Relaxed structures from a DFT study of these cases:
- Zn on In's site with added H near the interface of amorphous HfO2 on amorphous In2O3
- Zn on In's site near the interface of amorphous HfO2 on amorphous In2O3

They can include metastable forms and reference structures, such as a clean host or a free molecule. Learned potentials proposed many of the starting structures, and made any amorphous part.

A periodic cell (Hf40In51O158Zn, charge +1, net moment 2 μB), relaxed in r2SCAN:
250
Lattice="11 0 0 0 11 0 0 0 26.2338" pbc="T T T"
O 10.905 9.535 0.033
Hf 7.721 8.24 0.216
O 5.885 9.544 0.211
Hf 5.478 5.598 0.276
O 9.527 7.206 0.262
O 10.993 4.627 0.41
In 9.85 0.287 0.602
O 1.097 0.865 0.568
O 3.839 6.604 0.613
O 7.751 0.93 0.722
In 1.77 5.785 0.709
O 2.73 3.75 0.992
O 2.847 9.707 1.155
In 5.755 0.415 1.358
In 0.78 2.952 1.4
O 3.797 1.331 1.574
In 4.43 8.407 1.569
O 6.503 7.366 1.729
O 8.69 9.408 1.672
O 9.933 2.027 1.865
In 7.957 2.904 2.014
In 10.695 8.405 1.95
O 5.569 4.718 2.051
O 1.468 7.334 2.199
In 2.164 0.19 2.473
O 6.11 2.096 2.618
In 4.202 3.152 2.658
O 1.012 4.801 2.876
O 8.228 4.723 3.105
O 0.225 10.231 3.113
O 5.636 10.154 3.115
O 1.382 1.986 3.283
In 7.486 9.134 3.324
In 6.464 5.992 3.46
O 4.29 7.535 3.523
In 10.153 5.376 3.618
O 9.902 7.479 3.728
In 10.31 1.427 3.888
In 2.388 6.502 3.861
O 8.274 1.971 4.039
O 3.501 4.578 4.159
In 6.337 0.952 4.5
O 2.717 10.535 4.482
O 4.296 2.059 4.57
In 1.593 3.634 4.639
O 7.098 7.605 4.603
O 10.441 3.447 4.75
O 7.91 10.421 4.894
In 4.301 9.057 5.009
In 0.848 9.62 5.089
In 8.27 3.6 5.408
O 6.39 5.026 5.393
O 2.292 8.066 5.417
O 1.267 5.605 5.567
O 10.729 0.472 5.678
O 9.213 5.49 5.698
In 8.921 7.517 5.689
In 4.792 3.713 5.782
O 5.136 10.805 6.043
In 3.209 0.897 6.061
O 6.677 2.409 6.139
O 1.823 2.57 6.436
O 10.367 8.867 6.461
In 9.013 10.563 6.609
O 4.699 7.986 6.829
In 10.761 4.841 6.977
In 6.015 6.292 7.125
In 2.614 6.69 7.066
O 4.171 5.183 7.219
O 7.575 7.803 7.334
O 4.225 2.317 7.417
O 9.647 3.002 7.391
In 0.334 1.529 7.518
O 1.89 10.848 7.501
In 5.991 1.254 7.721
O 7.453 10.74 8.016
O 1.554 4.952 8.13
O 10.204 6.445 8.236
In 5.884 9.178 8.229
O 10.163 0.002 8.383
In 2.923 3.508 8.483
O 7.335 5.002 8.52
In 0.34 9.117 8.554
O 1.769 7.621 8.71
O 4.678 10.869 8.875
In 8.391 6.925 9.077
O 5.84 7.281 9.244
In 8.645 3.296 9.276
O 1.492 2.076 9.36
In 2.637 0.229 9.495
O 6.604 2.248 9.506
In 0.691 5.939 9.744
O 9.57 8.74 9.703
O 10.345 4.274 9.941
In 5.998 4.43 10.048
In 8.687 10.686 9.957
O 4.014 4.098 10.126
O 6.656 9.682 10.335
O 1.316 9.908 10.382
O 9.306 1.681 10.638
In 5.628 0.57 10.698
In 0.307 2.83 11.088
O 8.023 7.047 11.127
Zn 6.084 7.801 11.071
O 3.659 0.867 11.23
O 7.699 4.077 11.273
O 1.589 4.658 11.458
O 0.413 7.083 11.454
O 5.686 5.892 11.616
In 9.643 8.19 11.822
In 3.599 5.192 11.922
In 1.853 8.634 11.903
O 3.377 7.268 12.134
O 8.896 10.171 12.084
O 6.686 0.919 12.392
In 8.192 2.408 12.393
In 7.733 5.648 12.694
O 1.024 1.641 12.771
O 10.153 3.669 12.848
O 5.866 8.587 12.831
In 3.145 1.954 12.886
O 4.457 3.509 13.012
In 0.214 5.495 12.98
O 0.149 8.99 13.297
O 9.451 6.749 13.438
In 7.135 10.145 13.415
O 3.078 9.352 13.506
In 10.292 10.84 13.554
O 9.246 1.556 14.025
Hf 4.274 7.815 14.008
O 7.161 3.343 14.118
O 3.971 5.762 14.124
O 1.468 4.098 14.242
O 6.65 5.88 14.425
O 3.753 1.036 14.635
Hf 0.118 2.686 14.555
O 8.807 9.424 14.716
Hf 5.321 4.183 14.764
O 0.749 6.488 14.813
In 2.277 10.541 14.946
O 6.016 8.349 15.143
O 6.92 0.348 15.202
O 0.501 0.61 15.172
Hf 10.422 7.989 15.188
Hf 2.414 5.499 15.521
Hf 7.95 2.243 15.653
O 9.645 3.651 15.654
O 1.112 8.976 15.768
O 3.543 3.793 15.907
O 3.293 7.366 15.924
O 9.059 6.521 16.172
Hf 7.017 6.836 16.238
Hf 4.93 0.688 16.308
O 5.908 2.659 16.279
O 3.767 9.974 16.421
O 9.227 0.875 16.634
O 0.926 2.569 16.581
O 5.634 5.38 16.615
Hf 8.156 10.156 16.596
O 9.847 9.002 16.994
Hf 9.343 4.807 17.278
O 7.088 8.536 17.335
Hf 2.394 8.615 17.293
Hf 0.152 0.931 17.45
O 1.891 5.167 17.422
O 8.026 3.291 17.507
O 6.373 0.036 17.591
O 3.634 1.29 17.707
Hf 2.593 3.174 17.68
Hf 6.232 4.088 17.996
O 1.351 10.389 18.012
O 0.818 7.5 18.117
O 7.577 5.733 18.18
O 4.405 3.576 18.56
O 10.638 4.552 18.731
O 8.535 10.203 18.816
O 10.047 1.635 19.038
O 1.472 1.739 18.968
Hf 10.255 8.671 18.987
Hf 6.521 9.744 19.109
O 3.181 9.052 19.198
Hf 2.906 0.178 19.399
Hf 1.282 5.887 19.361
O 5.84 7.919 19.483
O 2.13 3.94 19.659
O 3.224 6.28 19.663
O 9.035 7.347 19.786
O 4.937 10.761 19.924
Hf 0.216 3.024 20.136
O 6.165 4.541 20.083
Hf 7.151 6.477 20.215
Hf 8.94 0.611 20.416
O 10.555 10.068 20.392
Hf 4.102 3.746 20.535
O 7.212 1.845 20.578
O 0.476 7.587 20.606
Hf 4.046 7.729 20.584
O 3.673 1.768 20.775
O 7.194 10.293 21.025
O 0.299 5.023 21.162
O 1.996 10.785 21.231
O 9.576 2.553 21.326
O 8.468 5.211 21.255
Hf 5.631 0.841 21.534
O 5.503 6.686 21.58
Hf 7.48 3.545 21.799
Hf 0.895 9.192 21.844
Hf 9.899 6.625 21.85
O 1.095 2.555 21.979
O 3.211 4.777 21.998
O 7.843 7.646 21.97
O 5.392 2.916 22.134
O 2.779 8.087 22.111
O 9.269 0.216 22.374
O 10.028 8.607 22.677
O 4.27 10.988 22.73
Hf 2.493 1.137 22.822
Hf 8.044 9.623 22.882
Hf 1.322 4.524 23.018
O 6.508 4.817 23.209
O 0.609 6.523 23.223
Hf 10.239 1.85 23.262
Hf 6.583 6.824 23.415
O 6.788 0.356 23.496
O 8.215 2.81 23.483
Hf 4.47 4.45 23.614
O 6.182 8.86 23.621
O 0.805 0.613 23.721
O 3.019 2.873 23.823
O 9.145 6.351 23.88
O 1.186 9.065 23.898
O 10.752 3.724 23.99
O 4.649 6.454 24.107
Hf 2.665 7.346 24.09
O 2.522 5.282 24.484
Hf 5.054 10.345 24.528
Hf 10.483 7.93 24.722
O 8.596 9.089 24.808
O 3.133 0.472 24.863
O 3.565 8.961 24.932
O 9.39 1.173 25.001
Hf 7.459 1.826 25.085
In 9.413 4.822 25.33
O 4.98 3.941 25.517
O 6.916 6.615 25.487
O 5.501 1.191 25.553
O 1.288 7.385 25.65
Hf 1.841 10.115 25.629
In 3.555 2.29 25.872
O 7.891 3.619 26.166

A periodic cell (Hf40In51O158Zn, charge -1), relaxed in r2SCAN:
250
Lattice="11 0 0 0 11 0 0 0 26.2338" pbc="T T T"
O 10.909 9.53 0.03
Hf 7.721 8.22 0.215
O 5.89 9.544 0.189
Hf 5.445 5.622 0.287
O 9.527 7.201 0.266
O 10.997 4.631 0.4
In 9.853 0.281 0.615
O 1.09 0.88 0.561
O 3.817 6.636 0.634
O 7.751 0.913 0.725
In 1.754 5.811 0.76
O 2.722 3.765 0.993
O 2.845 9.734 1.125
In 5.746 0.428 1.345
In 0.773 2.961 1.397
O 3.792 1.351 1.573
In 4.423 8.443 1.61
O 6.472 7.368 1.71
O 8.686 9.406 1.659
O 9.915 2.04 1.856
In 7.948 2.956 2.022
In 10.693 8.431 1.967
O 5.553 4.742 2.063
O 1.482 7.393 2.216
In 2.15 0.207 2.458
O 6.105 2.114 2.589
In 4.183 3.185 2.66
O 1.013 4.86 2.862
O 8.233 4.825 2.997
O 5.605 10.144 3.06
O 0.211 10.268 3.114
O 1.38 2.022 3.273
In 7.477 9.188 3.316
In 6.47 6.024 3.472
In 10.138 5.405 3.615
O 4.286 7.575 3.56
O 9.909 7.509 3.737
In 10.285 1.469 3.883
In 2.378 6.556 3.895
O 8.255 2.085 4.046
O 3.485 4.636 4.167
In 6.332 1.033 4.494
O 2.708 10.585 4.471
O 4.302 2.144 4.563
In 1.574 3.688 4.64
O 7.109 7.658 4.584
O 10.433 3.482 4.695
O 7.927 10.527 4.821
In 4.3 9.102 5.057
In 0.852 9.689 5.119
O 6.414 5.094 5.42
O 2.287 8.122 5.431
In 8.304 3.628 5.513
O 1.258 5.65 5.589
O 10.694 0.524 5.673
O 9.246 5.52 5.699
In 8.915 7.54 5.702
In 4.801 3.797 5.795
In 3.2 0.966 6.045
O 5.122 10.897 5.978
O 6.668 2.463 6.15
O 1.8 2.61 6.416
O 10.357 8.912 6.452
In 8.983 10.582 6.591
O 4.688 8.072 6.892
In 10.772 4.943 7.051
In 2.649 6.767 7.093
O 4.187 5.253 7.243
In 6.019 6.382 7.21
O 7.611 7.866 7.324
O 4.214 2.385 7.4
O 9.64 3.082 7.369
In 0.33 1.574 7.516
O 1.874 10.895 7.467
In 5.973 1.292 7.714
O 7.423 10.778 7.947
O 1.601 5.02 8.152
O 10.139 6.478 8.339
O 10.139 0.059 8.369
In 5.91 9.231 8.403
In 2.957 3.564 8.54
O 7.332 5.046 8.549
In 0.296 9.175 8.574
O 1.701 7.681 8.669
O 4.654 10.936 8.863
In 8.295 7.031 9.179
O 1.514 2.099 9.343
In 8.673 3.39 9.296
O 5.974 7.35 9.314
In 2.637 0.25 9.494
O 6.614 2.325 9.482
O 9.556 8.813 9.735
In 0.72 5.989 9.774
O 10.462 4.253 9.88
In 8.665 10.766 9.967
In 6.038 4.478 10.129
O 4.057 4.056 10.195
O 1.341 9.924 10.392
O 6.71 9.98 10.414
O 9.328 1.737 10.624
In 5.619 0.763 10.697
In 0.337 2.825 11.093
O 3.641 0.939 11.245
O 8.036 7.13 11.234
Zn 5.529 7.649 11.246
O 7.826 4.157 11.256
O 3.515 7.266 11.277
O 1.623 4.671 11.517
O 0.446 7.1 11.495
O 5.725 5.72 11.816
In 2.009 8.545 11.8
In 9.684 8.224 11.852
In 3.627 5.289 11.96
O 8.914 10.212 12.09
O 6.672 1.064 12.425
In 8.233 2.488 12.391
O 1.038 1.654 12.775
In 7.688 5.752 12.751
In 3.118 2.042 12.902
O 10.189 3.655 12.852
In 0.224 5.478 13.003
O 5.771 8.573 13.041
O 4.363 3.613 13.16
In 7.068 10.154 13.204
O 0.196 9.018 13.321
O 9.51 6.754 13.5
O 3.095 9.029 13.525
In 10.189 10.79 13.636
O 9.235 1.573 14.014
O 7.155 3.412 14.123
O 4.012 6.039 14.193
O 1.48 4.065 14.3
O 3.651 0.947 14.575
Hf 0.136 2.645 14.551
O 6.762 5.941 14.606
Hf 4.518 8.061 14.647
O 8.767 9.343 14.668
Hf 5.37 4.289 14.793
O 0.82 6.494 14.78
In 2.203 10.4 14.763
O 6.869 0.327 15.129
O 0.481 0.537 15.153
Hf 10.454 7.964 15.164
Hf 2.439 5.512 15.549
Hf 7.919 2.203 15.611
O 9.658 3.61 15.648
O 6.204 8.416 15.737
O 1.183 8.862 15.755
O 3.571 3.833 15.939
O 3.842 9.745 16.066
Hf 4.899 0.598 16.183
O 5.885 2.597 16.253
O 9.217 6.519 16.302
O 3.357 7.205 16.326
Hf 7.127 6.815 16.441
Hf 8.048 10.056 16.497
O 9.125 0.804 16.574
O 0.899 2.451 16.591
O 5.669 5.349 16.713
O 10.007 9.32 16.905
Hf 9.383 4.715 17.287
Hf 0.094 0.782 17.393
O 1.76 5.073 17.401
Hf 2.306 8.555 17.376
O 8.019 3.216 17.48
O 6.227 10.701 17.474
O 3.646 1.159 17.622
Hf 2.567 3.125 17.648
O 7.768 8.362 17.757
O 1.498 10.421 17.913
Hf 6.226 3.985 18.005
O 0.688 7.503 18.143
O 7.634 5.605 18.252
O 4.397 3.423 18.567
O 10.611 4.463 18.786
Hf 9.947 8.618 18.824
O 8.478 10.37 18.809
O 10.075 1.573 19.021
O 1.494 1.685 18.959
Hf 6.564 9.671 19.129
O 3.179 9.044 19.225
Hf 2.921 0.159 19.385
Hf 1.218 5.842 19.375
O 5.823 7.841 19.415
O 2.13 3.902 19.649
O 3.16 6.268 19.609
O 9.065 7.186 19.889
O 4.968 10.741 19.906
Hf 0.243 2.942 20.13
O 6.122 4.482 20.09
Hf 7.142 6.405 20.22
O 10.505 9.907 20.256
Hf 8.947 0.601 20.411
Hf 4.088 3.674 20.533
O 7.211 1.803 20.578
Hf 4.029 7.668 20.558
O 0.513 7.437 20.668
O 3.659 1.709 20.799
O 7.193 10.245 21.05
O 0.293 4.932 21.189
O 1.935 10.749 21.223
O 9.591 2.493 21.324
O 8.429 5.142 21.299
Hf 5.633 0.78 21.537
O 5.492 6.656 21.57
Hf 7.452 3.488 21.823
Hf 9.898 6.548 21.846
Hf 0.858 9.105 21.759
O 1.097 2.484 21.996
O 3.211 4.739 21.985
O 7.82 7.608 21.976
O 5.383 2.854 22.148
O 2.784 8.04 22.095
O 9.337 0.133 22.357
O 10.023 8.54 22.652
O 4.267 10.925 22.72
Hf 2.493 1.076 22.823
Hf 8.056 9.572 22.876
Hf 1.323 4.469 23.03
O 6.483 4.775 23.219
Hf 10.251 1.794 23.267
O 0.594 6.454 23.263
Hf 6.577 6.789 23.419
O 6.798 0.318 23.493
O 8.229 2.763 23.482
Hf 4.452 4.425 23.623
O 6.188 8.823 23.634
O 0.83 0.596 23.805
O 3.005 2.841 23.819
O 9.122 6.314 23.89
O 1.166 9.03 23.855
O 10.755 3.667 24.003
O 4.643 6.436 24.11
Hf 2.65 7.32 24.075
O 2.534 5.254 24.472
Hf 5.061 10.312 24.536
Hf 10.482 7.894 24.713
O 8.606 9.056 24.8
O 3.16 0.455 24.863
O 3.546 8.946 24.903
O 9.385 1.115 24.993
Hf 7.464 1.79 25.092
In 9.416 4.789 25.322
O 5.502 1.187 25.539
O 4.961 3.946 25.536
O 6.909 6.593 25.49
O 1.288 7.375 25.649
Hf 1.824 10.109 25.582
In 3.543 2.285 25.874
O 7.902 3.584 26.149

A periodic cell (Hf40In51O158Zn, net moment 1 μB), relaxed in r2SCAN:
250
Lattice="11 0 0 0 11 0 0 0 26.2338" pbc="T T T"
O 10.879 9.501 0.01
Hf 7.711 8.156 0.206
O 5.834 9.492 0.246
Hf 5.505 5.525 0.284
O 9.517 7.172 0.271
O 10.967 4.583 0.389
In 9.835 0.243 0.631
O 1.062 0.85 0.558
In 1.767 5.716 0.604
O 3.832 6.499 0.552
O 7.73 0.87 0.741
O 2.705 3.695 0.984
O 2.784 9.693 1.115
In 5.724 0.365 1.379
In 0.748 2.919 1.386
In 4.325 8.329 1.443
O 3.774 1.292 1.588
O 6.448 7.25 1.647
O 8.642 9.345 1.675
O 9.892 2.003 1.882
In 10.688 8.354 1.902
In 7.919 2.888 2.012
O 5.563 4.639 2.06
O 1.467 7.276 2.094
In 2.113 0.17 2.445
O 6.094 2.046 2.625
In 4.185 3.097 2.672
O 0.987 4.775 2.87
O 8.257 4.769 2.939
O 0.173 10.223 3.055
O 5.597 10.187 3.214
O 1.349 1.976 3.274
In 7.448 9.179 3.335
In 6.508 5.946 3.407
O 4.226 7.54 3.425
In 10.129 5.375 3.582
In 2.347 6.479 3.784
O 10.007 7.498 3.761
In 10.271 1.464 3.907
O 8.236 2.046 4.083
O 3.49 4.53 4.148
O 7.129 7.572 4.511
O 2.643 10.59 4.504
In 6.32 0.971 4.554
O 4.333 2.006 4.632
In 1.571 3.627 4.624
O 10.426 3.458 4.794
In 4.2 9.073 4.887
O 7.867 10.463 4.915
In 0.751 9.612 5.021
O 2.213 8.083 5.292
O 6.393 4.992 5.362
In 8.273 3.594 5.525
O 1.276 5.616 5.53
O 9.178 5.515 5.611
O 10.682 0.51 5.689
In 8.926 7.546 5.681
In 4.767 3.718 5.801
In 3.184 0.892 6.138
O 6.675 2.386 6.22
O 5.048 10.68 6.183
O 1.825 2.597 6.42
O 10.316 8.944 6.463
O 4.582 7.924 6.706
In 8.946 10.605 6.655
In 10.744 4.962 6.914
In 6.018 6.35 7.04
In 2.612 6.752 6.982
O 4.165 5.22 7.205
O 7.492 7.924 7.178
In 0.308 1.652 7.509
O 4.194 2.365 7.456
O 9.613 3.176 7.459
O 1.857 10.933 7.613
In 6 1.412 7.91
In 5.663 9.382 7.947
O 1.52 5.059 8.114
O 7.387 10.803 8.078
O 9.934 6.432 8.214
O 10.104 0.184 8.373
In 2.933 3.647 8.529
O 1.611 7.743 8.497
In 0.381 9.385 8.538
O 7.224 5.245 8.557
O 4.679 0.049 9.066
In 8.17 7.294 9.104
O 1.467 2.197 9.338
In 8.746 3.652 9.381
O 6.012 7.922 9.355
In 2.633 0.391 9.628
O 6.592 2.471 9.618
In 0.551 6.193 9.574
O 9.596 8.915 9.657
In 8.695 10.906 10.001
O 10.499 4.455 10.121
In 6.025 4.566 10.142
O 4.043 4.178 10.153
O 1.363 9.973 10.425
O 9.352 1.893 10.622
In 5.452 1.098 10.896
O 6.76 10.421 10.869
In 0.367 2.851 11.121
O 3.477 7.312 11.217
O 8.085 7.273 11.169
Zn 5.427 7.844 11.21
O 7.826 4.288 11.294
O 3.488 1.238 11.385
O 0.516 7.058 11.434
O 5.728 5.907 11.719
O 1.775 4.421 11.793
In 9.777 8.268 11.784
In 2.014 8.577 11.84
In 3.667 5.362 11.965
O 9.055 10.265 12.05
In 8.326 2.632 12.446
O 6.794 1.128 12.46
In 7.649 5.963 12.699
O 0.88 1.54 12.8
O 10.221 3.664 12.929
In 0.234 5.467 12.925
O 5.82 8.594 13.047
In 2.9 2.378 13.101
O 4.505 3.655 13.111
In 7.195 10.14 13.197
O 0.264 9.023 13.261
O 9.545 6.805 13.431
In 10.422 10.922 13.439
O 3.152 9.074 13.516
O 9.236 1.543 14.038
O 7.17 3.371 14.152
O 4.013 6.059 14.162
O 1.593 3.858 14.36
O 3.615 1.046 14.591
O 6.779 5.938 14.575
Hf 4.549 8.081 14.647
O 8.806 9.322 14.632
Hf 0.086 2.616 14.651
O 0.824 6.403 14.723
Hf 5.419 4.281 14.794
In 2.251 10.43 14.78
O 6.873 0.306 15.105
Hf 10.466 7.971 15.111
O 0.494 0.516 15.199
Hf 2.466 5.496 15.537
Hf 7.922 2.164 15.638
O 9.633 3.608 15.67
O 6.244 8.409 15.729
O 1.214 8.82 15.698
O 3.621 3.84 15.943
O 3.885 9.743 16.033
Hf 4.908 0.608 16.161
O 5.9 2.578 16.27
O 9.24 6.508 16.275
O 3.377 7.188 16.315
Hf 7.16 6.806 16.43
Hf 8.069 10.026 16.457
O 9.122 0.783 16.596
O 0.85 2.439 16.659
O 5.709 5.347 16.703
O 10.034 9.312 16.886
Hf 9.38 4.712 17.309
Hf 0.083 0.73 17.415
O 1.772 5.052 17.381
Hf 2.291 8.516 17.361
O 8.026 3.2 17.509
O 6.247 10.694 17.452
O 3.649 1.146 17.612
Hf 2.571 3.099 17.642
O 7.802 8.345 17.743
O 1.524 10.39 17.879
Hf 6.232 3.972 18.004
O 0.69 7.473 18.125
O 7.649 5.6 18.249
O 4.399 3.409 18.562
O 10.618 4.445 18.791
Hf 9.933 8.594 18.803
O 8.488 10.342 18.815
O 10.072 1.546 19.038
O 1.498 1.641 18.975
Hf 6.571 9.659 19.105
O 3.184 9.014 19.196
Hf 2.926 0.131 19.367
Hf 1.224 5.811 19.364
O 5.837 7.824 19.39
O 2.129 3.869 19.634
O 3.17 6.228 19.599
O 9.066 7.166 19.891
O 4.969 10.717 19.892
Hf 0.241 2.909 20.129
O 6.129 4.457 20.085
Hf 7.146 6.385 20.212
O 10.519 9.877 20.232
Hf 8.939 0.576 20.418
Hf 4.087 3.655 20.524
Hf 4.033 7.648 20.523
O 7.208 1.777 20.585
O 0.519 7.396 20.649
O 3.668 1.684 20.79
O 7.183 10.22 21.049
O 0.294 4.893 21.187
O 1.943 10.72 21.213
O 9.585 2.466 21.337
O 8.431 5.115 21.293
Hf 5.622 0.758 21.522
O 5.487 6.629 21.536
Hf 0.856 9.074 21.727
Hf 7.454 3.465 21.823
Hf 9.907 6.511 21.83
O 1.092 2.444 21.993
O 3.199 4.707 21.986
O 7.807 7.58 21.979
O 5.378 2.834 22.145
O 2.792 8.027 22.063
O 9.335 0.095 22.36
O 10.017 8.505 22.633
O 4.266 10.901 22.722
Hf 2.482 1.042 22.813
Hf 8.046 9.538 22.87
Hf 1.321 4.429 23.021
O 6.477 4.752 23.212
O 0.626 6.432 23.228
Hf 10.241 1.758 23.274
Hf 6.53 6.77 23.388
O 6.792 0.292 23.509
O 8.219 2.741 23.498
Hf 4.45 4.38 23.61
O 6.171 8.8 23.646
O 0.826 0.569 23.82
O 2.998 2.805 23.811
O 1.16 9.012 23.821
O 9.172 6.272 23.888
O 10.755 3.628 23.999
O 4.603 6.404 24.038
Hf 2.638 7.291 24.028
O 2.505 5.217 24.5
Hf 5.04 10.288 24.531
Hf 10.471 7.858 24.682
O 8.587 9.008 24.792
O 3.15 0.417 24.861
O 3.53 8.903 24.915
O 9.371 1.089 25.009
Hf 7.445 1.741 25.088
In 9.388 4.722 25.296
O 6.907 6.544 25.444
O 4.964 3.881 25.515
Hf 1.785 10.083 25.547
O 5.489 1.129 25.568
O 1.274 7.363 25.609
In 3.534 2.238 25.868
O 7.854 3.558 26.152

A periodic cell (Hf40In51O158Zn, charge +1), relaxed in r2SCAN:
250
Lattice="11 0 0 0 11 0 0 0 26.2338" pbc="T T T"
O 10.868 9.506 0.01
Hf 7.698 8.145 0.245
Hf 5.522 5.531 0.303
O 9.507 7.177 0.29
O 5.815 9.487 0.257
O 10.94 4.571 0.408
O 1.048 0.865 0.543
O 3.82 6.476 0.52
In 9.81 0.238 0.656
O 7.723 0.856 0.734
In 1.748 5.7 0.664
O 2.698 3.694 0.979
O 2.773 9.741 1.102
In 5.726 0.364 1.396
In 0.738 2.902 1.36
In 4.264 8.322 1.384
O 3.787 1.313 1.599
O 6.432 7.21 1.615
O 8.646 9.356 1.692
O 9.873 2.006 1.898
In 10.716 8.376 1.91
In 7.916 2.936 2.027
O 5.586 4.639 2.074
O 1.526 7.344 2.07
In 2.116 0.206 2.447
O 6.119 2.047 2.629
In 4.213 3.113 2.684
O 1.024 4.845 2.847
O 8.27 4.842 2.871
O 0.19 10.25 3.039
O 1.348 2.015 3.255
O 5.63 10.24 3.262
In 6.514 5.978 3.424
O 4.247 7.574 3.375
In 7.485 9.262 3.377
In 10.135 5.385 3.55
In 2.369 6.531 3.774
O 10.082 7.511 3.764
In 10.268 1.531 3.931
O 8.243 2.157 4.12
O 3.538 4.567 4.144
O 7.192 7.61 4.48
O 2.679 10.651 4.491
In 6.357 1.038 4.595
In 1.623 3.669 4.59
O 4.383 2.061 4.656
O 10.484 3.519 4.793
In 4.225 9.122 4.822
In 0.784 9.67 5.003
O 7.912 10.548 4.953
O 2.234 8.141 5.261
O 6.427 5.054 5.408
O 1.352 5.658 5.521
In 8.278 3.646 5.612
O 9.205 5.548 5.59
O 10.691 0.545 5.683
In 8.988 7.576 5.654
In 4.809 3.764 5.835
In 3.248 0.935 6.134
O 5.099 10.711 6.177
O 6.697 2.404 6.286
O 1.893 2.637 6.385
O 10.383 8.981 6.457
O 4.61 7.952 6.592
In 8.959 10.587 6.709
In 10.805 5.004 6.855
In 2.663 6.796 6.946
In 6.03 6.436 7.13
O 7.598 8.115 7.13
O 4.188 5.248 7.233
In 0.347 1.72 7.446
O 9.687 3.24 7.448
O 4.231 2.366 7.517
O 1.917 10.972 7.579
In 5.721 9.429 7.829
In 6.065 1.522 8.07
O 1.539 5.079 8.104
O 9.986 6.473 8.164
O 10.188 0.233 8.337
O 7.446 10.857 8.271
In 2.979 3.706 8.531
O 1.677 7.771 8.482
In 0.446 9.409 8.473
O 7.303 5.359 8.563
In 8.229 7.352 9.04
O 4.758 0.031 9.111
O 5.946 7.782 9.064
O 1.481 2.259 9.306
In 8.795 3.742 9.363
O 6.901 2.701 9.496
In 0.58 6.235 9.532
In 2.64 0.468 9.559
O 9.658 8.963 9.613
In 8.864 0.03 9.98
In 6.086 4.593 10.144
O 4.094 4.226 10.154
O 10.509 4.549 10.212
O 1.384 10.026 10.366
O 9.465 1.955 10.635
Zn 5.313 7.864 10.912
In 5.293 0.463 11.138
In 0.386 2.86 11.109
O 3.409 7.31 11.13
O 8.056 7.36 11.107
O 3.43 1.219 11.379
O 7.84 4.389 11.374
O 0.521 7.054 11.422
O 5.696 6.045 11.665
In 9.784 8.274 11.726
O 5.873 9.569 11.655
In 1.993 8.611 11.758
O 1.812 4.349 11.853
In 3.67 5.386 11.935
O 9.016 10.253 11.947
O 6.983 1.047 12.06
In 8.281 2.655 12.41
In 7.587 6.072 12.669
O 0.87 1.516 12.817
In 0.185 5.462 12.868
O 10.216 3.65 12.961
In 2.881 2.417 13.059
O 4.493 3.695 13.126
O 0.293 9.054 13.208
In 7.226 10.216 13.169
O 9.506 6.85 13.403
In 10.371 10.899 13.426
O 3.168 9.067 13.46
O 6.146 8.427 13.911
O 9.197 1.508 14.009
O 3.827 6.097 14.123
O 7.127 3.237 14.176
O 1.582 3.817 14.385
O 3.635 1.006 14.533
O 6.71 5.832 14.549
Hf 0.066 2.583 14.626
O 8.883 9.395 14.586
O 0.771 6.362 14.715
Hf 4.26 8.011 14.728
In 2.208 10.453 14.707
Hf 5.425 4.17 14.816
O 6.871 0.252 15.059
Hf 10.446 7.935 15.098
O 0.468 0.5 15.217
O 6.327 8.383 15.393
Hf 2.395 5.404 15.528
Hf 7.919 2.083 15.645
O 9.599 3.501 15.695
O 1.196 8.844 15.684
O 3.609 3.795 15.958
O 3.821 9.687 16.054
Hf 4.881 0.601 16.163
O 9.173 6.352 16.215
O 5.872 2.503 16.279
Hf 7.176 6.658 16.399
O 3.335 7.123 16.373
Hf 8.083 9.963 16.446
O 9.152 0.688 16.615
O 0.861 2.454 16.659
O 5.699 5.262 16.715
O 9.852 8.916 16.909
Hf 9.363 4.62 17.326
Hf 0.087 0.79 17.44
O 1.76 5.003 17.395
Hf 2.282 8.543 17.369
O 6.273 10.773 17.429
O 8 3.116 17.533
O 7.271 8.334 17.499
O 3.546 1.05 17.572
Hf 2.574 3.068 17.665
Hf 6.23 3.908 18.043
O 1.276 10.27 18.045
O 0.772 7.403 18.098
O 7.648 5.554 18.24
O 4.414 3.283 18.584
O 10.618 4.419 18.798
O 8.529 10.152 18.792
Hf 10.177 8.595 18.947
O 10.037 1.544 19.036
O 1.484 1.625 18.985
Hf 6.541 9.658 19.072
O 3.203 9.019 19.179
Hf 2.905 0.115 19.426
Hf 1.252 5.774 19.353
O 5.82 7.859 19.497
O 2.141 3.846 19.638
O 3.18 6.217 19.613
O 9.005 7.271 19.807
O 4.964 10.746 19.874
Hf 0.226 2.9 20.148
O 6.111 4.459 20.081
Hf 7.128 6.398 20.224
Hf 8.934 0.522 20.422
O 10.517 9.964 20.375
Hf 4.095 3.632 20.543
O 7.209 1.776 20.578
O 0.445 7.487 20.568
Hf 4.022 7.637 20.562
O 3.637 1.664 20.821
O 7.189 10.218 21.022
O 0.3 4.918 21.163
O 1.958 10.695 21.242
O 9.583 2.445 21.338
O 8.448 5.12 21.251
Hf 5.636 0.748 21.532
O 5.464 6.595 21.551
Hf 7.465 3.462 21.82
Hf 9.889 6.53 21.84
Hf 0.863 9.085 21.812
O 1.091 2.452 21.995
O 3.198 4.694 21.978
O 7.807 7.552 21.979
O 5.384 2.823 22.134
O 2.759 8.021 22.082
O 9.274 0.119 22.392
O 9.998 8.512 22.659
O 4.262 10.892 22.722
Hf 2.499 1.06 22.823
Hf 8.023 9.54 22.885
Hf 1.317 4.441 23.008
O 6.48 4.754 23.193
O 0.634 6.46 23.166
Hf 10.235 1.757 23.284
Hf 6.513 6.772 23.401
O 6.774 0.288 23.503
O 8.216 2.744 23.498
Hf 4.447 4.391 23.616
O 6.141 8.805 23.614
O 0.823 0.55 23.797
O 3.01 2.81 23.813
O 9.194 6.261 23.885
O 1.147 9.001 23.872
O 10.754 3.638 23.99
O 4.592 6.412 24.04
Hf 2.62 7.282 24.069
O 2.501 5.211 24.475
Hf 5.029 10.288 24.541
Hf 10.447 7.859 24.713
O 8.547 8.994 24.801
O 3.151 0.438 24.855
O 3.51 8.907 24.946
O 9.377 1.105 25.025
Hf 7.442 1.746 25.101
In 9.382 4.712 25.298
O 6.915 6.541 25.431
O 4.979 3.888 25.511
O 5.489 1.124 25.573
O 1.225 7.284 25.61
Hf 1.766 10.135 25.553
In 3.557 2.255 25.876
O 7.842 3.556 26.152
